Simulation summary

According to r²SCAN-D4//ωB97X-D3(BJ), the gas-phase dissociative ionization e⁻ + GeMe3(SMe) → GeMe3 + SMe⁺ (rearranged) + 2 e⁻ (remark: not checked against measurements) has a reaction threshold energy from thermochemistry at 0 K of 11.22 eV. According to CCSD(T)//ωB97X-D3(BJ), the gas-phase dissociative ionization e⁻ + SiBr(OMe)3 → SiBr(OMe)2⁺ + OCH3 + 2 e⁻ (remark: not checked against measurements) has a reaction threshold energy from thermochemistry at 0 K of 11.87 eV. According to B2GP-PLYP-D3(BJ)//ωB97X-D3(BJ), the gas-phase dissociative ionization e⁻ + V(NtBu)H3 → VH3⁺ (rearranged) + NtBu + 2 e⁻ (remark: not checked against measurements) has a reaction threshold energy from thermochemistry at 0 K of 11.92 eV. According to CCSD(T)//ωB97X-D3(BJ), the gas-phase dissociative electron attachment e⁻ + SiCl2(py) → SiCl(py) + Cl⁻ (py: pyridine) (remark: not checked against measurements) has a reaction threshold energy from thermochemistry at 0 K of 0.59 eV. At the B2GP-PLYP-D3(BJ)//ωB97X-D3(BJ) level, the gas-phase dissociative ionization e⁻ + SnF(hmds) → SnF + hmds⁺ (rearranged) + 2 e⁻ (hmds: bis(trimethylsilyl)amido) (remark: not checked against measurements) shows a reaction threshold energy from thermochemistry at 0 K of 9.30 eV. According to PBE0-D3(BJ)//ωB97X-D3(BJ), the reaction SeCl(NiPr₂)(g) + e⁻ → SeCl⁺(g) + NiPr₂(g) + 2e⁻ (remark: not checked against measurements) has a reaction threshold energy from thermochemistry at 0 K of 11.56 eV. According to PBE0-D3(BJ)//ωB97X-D3(BJ), the gas-phase dissociative ionization e⁻ + Hf(NMe2)3(OAc) → Hf(NMe2)3 + OAc⁺ (rearranged) + 2 e⁻ (remark: not checked against measurements) has a reaction threshold energy from thermochemistry at 0 K of 13.48 eV. According to CCSD(T)//ωB97X-D3(BJ), the gas-phase dissociative electron attachment e⁻ + SiEt(NMe2)2 → Si(NMe2)2 + C2H5⁻ (remark: not checked against measurements) has a reaction threshold energy from thermochemistry at 0 K of 1.78 eV. According to CCSD(T)//ωB97X-D3(BJ), I⁻ formation from gaseous FeI(CO)₃ by electron-induced ion-pair dissociation, leaving Fe(CO)₃⁺ (remark: not checked against measurements; some of this molecule's thresholds have a large triples correction; a ground state's spin is unsure) has a reaction threshold energy from thermochemistry at 0 K of 6.77 eV. At the CCSD(T)//ωB97X-D3(BJ) level, the reaction SnCl₄(OH₂)(g) + e⁻ → SnCl₄⁺(g) + H₂O(g) + 2e⁻ (remark: not checked against measurements) shows a reaction threshold energy from thermochemistry at 0 K of 11.60 eV. According to B2GP-PLYP-D3(BJ)//ωB97X-D3(BJ), the gas-phase dissociative ionization e⁻ + CrCp(OH) → Cr(OH) + Cp⁺ + 2 e⁻ (remark: not checked against measurements) has a reaction threshold energy from thermochemistry at 0 K of 11.57 eV. According to r²SCAN-D4//ωB97X-D3(BJ), the gas-phase ion-pair formation e⁻ + Se(NMe2) → Se⁻ + NMe2⁺ (rearranged) + e⁻ (remark: not checked against measurements) has a reaction threshold energy from thermochemistry at 0 K of 6.40 eV.